Calculated properties

| formula | space group | method | remark | result |
|---|---|---|---|---|
| Pt5Al intermetallic | Cmmm, #65 | PET-MAD-S 1.6 (machine-learned potential) | - | Voigt–Reuss–Hill shear modulus 71.48 GPa; Young's modulus (Voigt–Reuss–Hill average) 193.0 GPa; VRH Poisson's ratio 0.350; speed of sound (longitudinal, polycrystalline) 4.088 km/s; transverse sound velocity v_t of the polycrystalline aggregate 1.965 km/s; elastic Debye temperature θ_D 266.8 K |
| Sc4GeO8 | C2/m, #12 | SevenNet-l3i5+D3(BJ) (machine-learned potential) | - | Voigt–Reuss–Hill shear modulus 50.86 GPa; Young's modulus (Voigt–Reuss–Hill average) 134.2 GPa; VRH Poisson's ratio 0.320; speed of sound (longitudinal, polycrystalline) 6.899 km/s; transverse sound velocity v_t of the polycrystalline aggregate 3.551 km/s; elastic Debye temperature θ_D 516.5 K |
| Ti4VN4 (titanium vanadium nitride) | I4/m, #87 | SevenNet-l3i5 (machine-learned potential) | - | Voigt–Reuss–Hill shear modulus 124.8 GPa; Young's modulus (Voigt–Reuss–Hill average) 319.1 GPa; stiffness matrix element C11 427.1 GPa; stiffness matrix element C12 158.0 GPa; stiffness matrix element C13 137.8 GPa; stiffness matrix element C33 438.1 GPa |
| CdHg3Mg2O6 (cadmium mercury magnesium oxide) | P1, #1 | MACE-MPA-0 (machine-learned potential) | - | Voigt–Reuss–Hill shear modulus 23.10 GPa; Young's modulus (Voigt–Reuss–Hill average) 64.16 GPa; highest Gamma-point phonon wavenumber of the calculated cell 504.8 cm^-1; mixing enthalpy with respect to Cmc21 Hg2MgO3 and Cmc21 Cd2MgO3 2.043 meV atom⁻¹; VRH Poisson's ratio 0.389; speed of sound (longitudinal, polycrystalline) 4.121 km/s |
| Ti2VC (titanium vanadium carbide) | P63/mmc, #194 | PET-OMat-S (machine-learned potential) | - | Voigt–Reuss–Hill shear modulus 60.74 GPa; Young's modulus (Voigt–Reuss–Hill average) 159.3 GPa; stiffness matrix element C11 276.0 GPa; stiffness matrix element C12 107.4 GPa; stiffness matrix element C13 64.54 GPa; stiffness matrix element C33 248.1 GPa |
| AlBPSb | P3m1, #156 | HSE06 | - | Voigt–Reuss–Hill shear modulus 65.21 GPa; Young's modulus (Voigt–Reuss–Hill average) 159.2 GPa; stiffness matrix element C11 193.9 GPa; stiffness matrix element C12 49.35 GPa; stiffness matrix element C13 33.27 GPa; stiffness matrix element C33 237.9 GPa |
| MgZr3Ir2NiAlGa | Pm | SevenNet-0 (machine-learned potential) | - | Voigt–Reuss–Hill shear modulus 19.49 GPa; Young's modulus (Voigt–Reuss–Hill average) 55.45 GPa; highest Gamma-point phonon wavenumber of the calculated cell 280.5 cm^-1; mixing enthalpy with respect to Amm2 MgZr3Ir2NiAl2 and Amm2 MgZr3Ir2NiGa2 -0.373 meV atom⁻¹; VRH Poisson's ratio 0.423; speed of sound (longitudinal, polycrystalline) 4.064 km/s |
| In6N3PAs2 | P31m, #157 | SevenNet-l3i5 (machine-learned potential) | - | Voigt–Reuss–Hill shear modulus 22.22 GPa; Young's modulus (Voigt–Reuss–Hill average) 60.46 GPa; stiffness matrix element C11 101.2 GPa; stiffness matrix element C12 60.98 GPa; stiffness matrix element C13 47.24 GPa; stiffness matrix element C33 140.0 GPa |
| CdHgZn2Te4 | Pm | PET-MAD-S 1.6 (machine-learned potential) | - | Voigt–Reuss–Hill shear modulus 15.89 GPa; Young's modulus (Voigt–Reuss–Hill average) 42.35 GPa; VRH Poisson's ratio 0.332; speed of sound (longitudinal, polycrystalline) 3.189 km/s; transverse sound velocity v_t of the polycrystalline aggregate 1.598 km/s; elastic Debye temperature θ_D 168.4 K |
| Rb2SrSn2Se4 (rubidium strontium tin selenide) | C2/m, #12 | PBEsol | - | Voigt–Reuss–Hill shear modulus 10.87 GPa; Young's modulus (Voigt–Reuss–Hill average) 27.96 GPa; VRH Poisson's ratio 0.286; speed of sound (longitudinal, polycrystalline) 2.791 km/s; transverse sound velocity v_t of the polycrystalline aggregate 1.527 km/s |
| ordered In0.4Ga0.2Al0.4As | C2/m, #12 | PET-MAD-S 1.6 (machine-learned potential) | - | Voigt–Reuss–Hill shear modulus 37.18 GPa; Young's modulus (Voigt–Reuss–Hill average) 95.48 GPa; highest Gamma-point phonon wavenumber of the calculated cell 220.9 cm^-1; VRH Poisson's ratio 0.284; speed of sound (longitudinal, polycrystalline) 4.542 km/s; transverse sound velocity v_t of the polycrystalline aggregate 2.494 km/s |
| Yb4H4BrCl3 | I4mm, #107 | PBEsol | doubtful: it relaxed to a cell whose proportions differ from the given one's by over 8% | Voigt–Reuss–Hill shear modulus 25.73 GPa; Young's modulus (Voigt–Reuss–Hill average) 63.37 GPa; highest Gamma-point phonon wavenumber of the calculated cell 1051 cm^-1; mixing enthalpy with respect to P4/nmm YbHCl and P4/nmm YbHBr 7.754 meV atom⁻¹; VRH Poisson's ratio 0.231; speed of sound (longitudinal, polycrystalline) 3.113 km/s |
| ordered MgSe0.125Te0.875 | Pmm2, #25 | PET-OMat-S (machine-learned potential) | - | Voigt–Reuss–Hill shear modulus 12.07 GPa; Young's modulus (Voigt–Reuss–Hill average) 32.52 GPa; VRH Poisson's ratio 0.347; speed of sound (longitudinal, polycrystalline) 3.775 km/s; transverse sound velocity v_t of the polycrystalline aggregate 1.828 km/s; elastic Debye temperature θ_D 189.7 K |
| Hf5ZrMnZn5 | Imm2 | SevenNet-0 (machine-learned potential) | - | Voigt–Reuss–Hill shear modulus 12.38 GPa; Young's modulus (Voigt–Reuss–Hill average) 35.85 GPa; highest Gamma-point phonon wavenumber of the calculated cell 172.0 cm^-1; mixing enthalpy with respect to Immm Zr6MnZn5 and Immm Hf6MnZn5 1.956 meV atom⁻¹; VRH Poisson's ratio 0.448; speed of sound (longitudinal, polycrystalline) 3.522 km/s |
| CaAlSiO4F | C2/c, #15 | PBE0 | - | Voigt–Reuss–Hill shear modulus 83.25 GPa; Young's modulus (Voigt–Reuss–Hill average) 207.7 GPa; VRH Poisson's ratio 0.247; speed of sound (longitudinal, polycrystalline) 8.514 km/s; transverse sound velocity v_t of the polycrystalline aggregate 4.932 km/s; elastic Debye temperature θ_D 737.2 K |
| HfSi2O6 | C2/c, #15 | SevenNet-0 (machine-learned potential) | - | Voigt–Reuss–Hill shear modulus 54.30 GPa; Young's modulus (Voigt–Reuss–Hill average) 137.1 GPa; VRH Poisson's ratio 0.263 |
| Al5GaP4As2 | Cm, #8 | MACE-MPA-0 (machine-learned potential) | - | Voigt–Reuss–Hill shear modulus 41.49 GPa; Young's modulus (Voigt–Reuss–Hill average) 108.0 GPa; highest Gamma-point phonon wavenumber of the calculated cell 416.7 cm^-1; VRH Poisson's ratio 0.301; empirically estimated Vickers hardness 6.264 GPa; speed of sound (longitudinal, polycrystalline) 6.888 km/s |
| La2Ru5Si4 (lanthanum ruthenium silicide) | Fmmm, #69 | PET-OMat-S (machine-learned potential) | - | Voigt–Reuss–Hill shear modulus 72.07 GPa; Young's modulus (Voigt–Reuss–Hill average) 185.2 GPa; VRH Poisson's ratio 0.285 |
| KMgSbBr6 | P312, #149 | HSE06 | - | Voigt–Reuss–Hill shear modulus 5.58 GPa; Young's modulus (Voigt–Reuss–Hill average) 14.66 GPa; stiffness matrix element C11 29.31 GPa; stiffness matrix element C12 15.32 GPa; stiffness matrix element C13 8.34 GPa; stiffness matrix element C33 12.06 GPa |
| In2AsBi | I-42d, #122 | SevenNet-l3i5 (machine-learned potential) | - | Voigt–Reuss–Hill shear modulus 13.81 GPa; Young's modulus (Voigt–Reuss–Hill average) 37.71 GPa; stiffness matrix element C11 61.33 GPa; stiffness matrix element C12 42.05 GPa; stiffness matrix element C13 38.90 GPa; stiffness matrix element C33 56.88 GPa |
| Fe3Pt5Ni2 intermetallic | P2/m, #10 | MACE-MPA-0 (machine-learned potential) | - | Voigt–Reuss–Hill shear modulus 87.41 GPa; Young's modulus (Voigt–Reuss–Hill average) 230.5 GPa; VRH Poisson's ratio 0.318; speed of sound (longitudinal, polycrystalline) 4.654 km/s; transverse sound velocity v_t of the polycrystalline aggregate 2.402 km/s; elastic Debye temperature θ_D 333.7 K |
| Mn2PtCu intermetallic | F222, #22 | SevenNet-l3i5 (machine-learned potential) | not the ground state | Voigt–Reuss–Hill shear modulus 32.26 GPa; Young's modulus (Voigt–Reuss–Hill average) 84.07 GPa; VRH Poisson's ratio 0.303; speed of sound (longitudinal, polycrystalline) 3.251 km/s; transverse sound velocity v_t of the polycrystalline aggregate 1.728 km/s; elastic Debye temperature θ_D 237.6 K |
| MgV2Ir3 intermetallic | P4/mmm, #123 | SevenNet-0 (machine-learned potential) | - | Voigt–Reuss–Hill shear modulus 57.74 GPa; Young's modulus (Voigt–Reuss–Hill average) 160.3 GPa; stiffness matrix element C11 297.6 GPa; stiffness matrix element C12 180.2 GPa; stiffness matrix element C13 221.6 GPa; stiffness matrix element C33 331.0 GPa |
| YScNb2O8 (yttrium scandium niobium oxide) | P2, #3 | MACE-MPA-0 (machine-learned potential) | - | Voigt–Reuss–Hill shear modulus 32.87 GPa; Young's modulus (Voigt–Reuss–Hill average) 90.48 GPa; highest Gamma-point phonon wavenumber of the calculated cell 770.7 cm^-1; VRH Poisson's ratio 0.376; speed of sound (longitudinal, polycrystalline) 5.818 km/s; transverse sound velocity v_t of the polycrystalline aggregate 2.591 km/s |